First-principles data

When HfTi3 (Imm2) (+1.2% uniaxial strain along [100]) is calculated with PBEsol, the density of states within about 0.2 eV of the Fermi energy is 1.083 states/eV per atom, the Fermi-surface average of v_F is 2.596 10⁵ m/s, the energy difference ΔE with respect to the unstrained lattice is 0.951 meV per atom and the uniaxial normal stress (compression negative) is 1.169 GPa. We ran SevenNet-0 (machine-learned potential) on Ca2O6RuTi (P4/mmm) and found that its single-crystal elastic constant C44 is 61.16 GPa, its Poisson's ratio (Voigt–Reuss–Hill average) is 0.326, its polycrystalline P-wave velocity is 7.718 km/s, its transverse acoustic velocity v_T in polycrystalline form is 3.918 km/s and its Debye temperature from elastic constants is 572.4 K. When Br2CdCl2Hg (P21/m) is calculated with PET-OMat-S+D3(BJ) (machine-learned potential), the mean atomic volume is 28 Å³/atom. We ran PBEsol on GeSi2 (I-4m2) (+0.5% biaxial strain in the (001) plane) and found that its unit cell dimension a is 3.923 angstrom, its length of lattice vector c is 16.47 angstrom, its mass per unit volume is 3.376 g/cm^3, its mean nearest-neighbour distance is 2.387 angstrom, its shortest Si nearest-neighbour distance is 2.371 angstrom and its longest Si bond length in the first coordination shell is 2.407 angstrom. When Ta2Nb3N5 (P-6m2) (-2.25% biaxial strain in the (0001) plane) is calculated with PET-OMat-S (machine-learned potential), the mean atomic volume is 11 Å³/atom. When hcp Pt is calculated with PBEsol, the mass per unit volume is 21.42 g/cm^3, the mean nearest-neighbour distance is 2.725 angstrom, the unit cell dimension a is 2.725 angstrom, the length of lattice vector c is 4.704 angstrom and the mean bond length between the Pt site and its 12 nearest neighbours is 2.777 angstrom. Experiment gives Pt (cubic, Fm-3m) a density of 21.5 g/cm³ (298 K). When hcp Ag (P63/mmc) is calculated with r2SCAN (remark: without LO-TO splitting), the ω_max(Γ) is 161 1/cm. We ran LDA on AlBNSb (Pmm2) (at 12 GPa) and found that its density of states within about 0.2 eV of the Fermi energy is 0.203 states/eV per atom and its Fermi-surface average of v_F is 8.065 10⁵ m/s. When tetragonal PbTiO3 (P4mm) (+1.6% biaxial strain in the (110) plane, other dimensions held) is calculated with mBJ, the hole effective mass (harmonic mean over directions) is 0.621 m_0. When BiSb7Te12 (R3m) (+2% biaxial strain in the (0001) plane) is calculated with PET-OMAD-S+D3(BJ) (machine-learned potential), the mean atomic volume is 30 Å³/atom. We ran LDA on FeMnNi (P3m1) and found that its density of states within about 0.2 eV of the Fermi energy is 1.266 states/eV per atom and its Fermi-surface average of v_F is 2.823 10⁵ m/s. We ran HSE06@PBE on alpha-AlNaO2 (-2.4% biaxial strain in the (0001) plane) and found that its theoretical band gap E_g is 6.7 eV. When Li2HfWO6 (C2) is calculated with PBE (remark: without LO-TO splitting), the ω_max(Γ) is 764 1/cm. When zinc-blende SiGe (F-43m) is calculated with GFN1-xTB (tight binding), the empirically estimated Vickers hardness is 5.869 GPa, the polycrystalline P-wave velocity is 5.954 km/s, the transverse acoustic velocity v_T in polycrystalline form is 3.280 km/s and the Debye temperature from elastic constants is 381.9 K. We ran PBEsol on sulvanite Cu3NbS4 (P-43m) (+2% uniaxial strain along [001], other dimensions held) and found that its hole effective mass (harmonic mean over directions) is 0.767 m_0, its energy difference ΔE with respect to the unstrained lattice is 2.306 meV per atom and its uniaxial normal stress (compression negative) is 1.978 GPa. When a 2D form of Mo2S4Se2Ti is calculated with r2SCAN, the theoretical band gap E_g is 0.0 eV.